{"formula": "Cd2ZnSe2S", "sg": "Cmc21", "case": "neutral Zn vacancy, Zn-rich", "xc": "r2SCAN+rVV10", "Δμ_tot [μB]": 0.0}
{"formula": "franklinite (zinc ferrite)", "case": "neutral missing zinc atom, Zn-rich chemical potentials", "xc": "r2SCAN+U", "Δμ_tot [μB]": 2}